[r2SCAN] 4H-CSi, Ta in an interstitial position (Ta_i), net spin 1 μB at charge 0 and 0 μB at charge -1 (remark: such energies were too low in their lab check): vertical photoionization energy (electron release from charge -1) = 0.63 eV, vertical emission energy if radiative (hole capture at charge -1) = 1.97 eV
[ωB97M-V//r²SCAN+rVV10] MgF2(110) facet, reaction Mg(acac)* + F* → Mg vacancy + MgF(acac)(g) at a top Mg atom (originally bonded to 5 F), 1.58 nm² cell (remark: not checked against measurements): desorption energy of the etch product = 5.50 eV
[CCSD(T)//ωB97X-D3(BJ)] gas-phase ion-pair formation e⁻ + AlEt2Cl → AlEtCl⁻ + C2H5⁺ + e⁻ (remark: not checked against measurements): thermochemical threshold energy at 0 K = 9.76 eV
[a collision-limit estimate on ωB97M-V//PBE0-D3(BJ)] gas-phase reaction PtBr2 → PtBr + Br (remark: not checked against measurements; spin-orbit coupling is treated only roughly; the program warned about an electronic state): log10 of an upper bound on the high-pressure rate constant in s⁻¹ (200 °C) = -12.1, log10 of an upper bound on the high-pressure rate constant in s⁻¹ (300 °C) = -7.0, log10 of an upper bound on the high-pressure rate constant in s⁻¹ (400 °C) = -3.5
[r²SCAN with semicore states] amorphous ternary oxide containing indium and zinc in a mole ratio of 1 to 3, O atom (bonded to 1 In and 3 Zn at 1.95 to 2.17 Å), defect-free, quenched sample 1 (remark: such values missed their lab check; a learned potential made the glass): quadrupole coupling C_Q of ¹⁷O = -1.32 MHz
[r²SCAN+rVV10 on rev-vdW-DF2 geometries] bare (001) surface of the monoclinic polymorph of WO3, ordered monolayer of the sulfonic acid C4H10O3S (R-SO3H → RSO3* + H*, R = butyl, H* on a surface anion) (remark: this kind of calculation missed its lab check; at one density or more, protons moved, so the layer isn't quite the equation's product): packing density with the lowest energy per molecule (out of 1.84 and 3.69) = 1.84 molecules/nm²
[ωB97X-D3(BJ)] gaseous ClF2⁻, singlet, anion of: chlorine difluoride: Cl-F distance (center to ligand) = 1.853 Å, F-Cl-F angle = 180 degrees
[r2SCAN] amorphous ternary oxide containing gallium and zinc in a mole ratio of 2 to 1, Zn atom (bonded to 4 O; 2.27 Å from the defect) at an O vacancy (charge +2; the missing O was bonded to 2 Ga and 2 Zn; nearest metals Ga at 1.8 Å, Zn at 2.3 Å, Zn at 2.6 Å, Ga at 2.6 Å and Zn at 3.0 Å) (remark: such values missed their lab check; a learned potential made the glass; includes a lasting rearrangement of the glass): quadrupole coupling C_Q of ⁶⁷Zn = 35.3 MHz, field-gradient asymmetry η = 0.63
[PBEsol+SOC + Landauer transport] the hcp Ru(0001) / FeB-type HfSi(010) junction, listed from the bottom up, matched at 12:2 surface cells, strained by up to 1.7%, each crystal's close-packed rows turned from the last one's by 1° (remark: the same calculation in r2SCAN missed its lab check on sharp joins of pure metals; an idealized interface; may not be converged; sensitive to the cell, as the crystal has few channels): specific resistance = 7.72 fΩ m², mean electron reflection probability (incident from the lower Ru) = 94.5 %, mean electron reflection probability (incident from the upper HfSi) = 48.5 %, Landauer conductance per area = 0.09263 ×10¹⁵ S/m²
[r2SCAN] diamond cubic Si (Fd-3m), O–vacancy defect pair (O_i–V_Si), in its lowest form at each charge: lowest principal value of the elastic dipole (positive if it expands the crystal) (charge -1, Fermi level at the valence band top) = -16.3 eV, middle principal value of the elastic dipole (positive if it expands the crystal) (charge -1, Fermi level at the valence band top) = -5.3 eV, highest principal value of the elastic dipole (positive if it expands the crystal) (charge -1, Fermi level at the valence band top) = 1.3 eV
[LDA] wurtzite GaN with Ca on 8.33% of the cation sites and Zr on 8.33% of the cation sites, (0001) film at 0% biaxial strain, one quasi-random Ga40Ca4Zr4N48 cell, single domain (remark: not checked against measurements): piezoelectric constant e33 = 1.20 C/m², piezoelectric constant e31 = -0.51 C/m², piezoelectric constant e15 = -0.35 C/m², piezoelectric constant e31,f of a clamped film = -0.97 C/m²
[HSE06-D3//r²SCAN+rVV10] Si(nPr)Cl3 adsorbed on amorphous Si2N2O with 1.7 NH2, 3.4 OH and 3.4 NH per nm², coverage 0.85 per nm², intact (remark: not checked against measurements; one small patch, and a learned potential made the glass; the surface is metastable, as it has a lower form): adsorption energy (negative if bound) = -0.75 eV
[r²SCAN+rVV10 on rescaled rev-vdW-DF2 geometries] outdiffusion of atomic hydrogen at the aluminum/nickel-terminated NiAl(110) surface, 1.4 H atoms/nm², from its most stable site 2.15 to 4.3 Å deep to that up to 2.15 Å deep (remark: not checked against measurements): overall barrier (without zero-point energy) = 0.44 eV
[r²SCAN-D4/SMD//B3LYP-D4 with no outer waters] [Ru(H2O)6]³⁺(aq) + NCS⁻(aq) ⇌ [Ru(NCS)(H2O)5]²⁺(aq) + H2O, ligand, in any protonation state: thiocyanate (remark: the same calculation in ωB97M-V/SMD missed its lab check; the method's mean absolute error on like measurements is 8.8 log units): log10 of the binding constant at 25 °C = 18.0
[CCSD(T)//ωB97X-D3(BJ)] electron-impact ion-pair formation from gas-phase TaHCl3 giving TaHCl2⁺ and Cl⁻ (remark: not checked against measurements): thermochemical threshold energy at 0 K = 8.86 eV
[HSE06 on r²SCAN geometries] AsGa (F-43m), (111) intrinsic stacking fault, under 2% compressive biaxial strain in the plane, repeated every 46 Å (remark: not checked against measurements; a shift away from the gap comes only from the repetition): computed band gap narrowing = 0.016 eV, valence band edge relative to the perfect crystal's = 0.024 eV, conduction band edge relative to the perfect crystal's = 0.008 eV
[r²SCAN+rVV10] wurtzite AlN co-doped with Ca (16.7% of cation sites) and Si (16.7% of cation sites), (0001) film at +2% biaxial strain, one quasi-random Al32Ca8Si8N48 cell: effective coordination number of N = 3.3, mean bond length of N = 1.884 Å
[rev-vdW-DF2//r²SCAN+rVV10] amorphous SiO2 with 4.1 OH per nm², carrying the product of O-H* + MoCp2H2 → O-MoH(C5H5)2* + H2, reaction MoH(C5H5)2* + H2 → MoH2(C5H5)* + CpH, 1.45 nm² cell (remark: not checked against measurements; from a constrained structure, not a true saddle; one patch of a glass that a learned potential made; the precursor's own reaction is doubtful; the slab has a lower form): activation barrier (from the adsorbed state) = 1.86 eV, transition-state energy (relative to the separated reactants) = 1.72 eV
[ωB97X-D3(BJ)] gaseous SiHBr3⁻, doublet, anion of: tribromosilane: Si-H distance = 1.485 Å, shortest Si-Br distance (center to ligand) = 2.286 Å, longest Si-Br distance (center to ligand) = 2.441 Å, smallest Br-Si-Br angle = 100 degrees, largest Br-Si-Br angle = 155 degrees, smallest Br-Si-H angle = 95 degrees
[r2SCAN] ceria (CeO2) (Fm-3m), Ti on Ce's site: distance from the Ti atom to its nearest neighbour, O (charge 0) = 1.92 Å, displacement of the Ti atom from the lattice site (charge 0) = 0.01 Å
[CCSD(T)//PBE0-D3(BJ)] gas-phase reaction GaH2(NEtMe) → GaH3 + MeN=CHMe (remark: not checked against measurements): activation enthalpy at 298 K (one step) = 146.4 kJ/mol
[B3LYP-D4/C-PCM] the first transition state in the aqueous cleavage of the Si-Si bond of SiH(GeH3)(SiH3)-SiH3 (a cluster model of SiGe) by HF2⁻, 3 further explicit waters, etchant at 1 mol/L, associative path; at this point: Si-F forms: Si-Si distance (bond to the leaving group) = 2.338 Å, magnitude of the imaginary frequency = 41 cm-1, Si-F distance (forming bond) = 2.042 Å, angle between the forming bond and the bond to the leaving group = 89 degrees
[r2SCAN] N_O defect in amorphous InGaZnO4 with a low mass density of 5.53 g cm⁻³, at an O site originally bonded to Zn at 1.96 Å, In at 2.05 Å, In at 2.07 Å, Fermi level at the conduction band minimum, against ½N2 and ½O2 (remark: a learned potential made the glass; not checked against measurements, and a related check on crystals missed; a single hole may be bound too weakly; one site in one model): formation energy (charge 0) = 4.37 eV
[r²SCAN+rVV10] non-polar orthorhombic Hf0.5Zr0.5O2 (space group Pbcn) doped with 6.25 cat.% Ce, clamped to the polar phase's (001) plane at -3% biaxial strain, in its own lowest orientation, one quasi-random Hf15Zr15Ce2O64 cell: effective coordination number of O = 2.9, mean bond length of O = 2.082 Å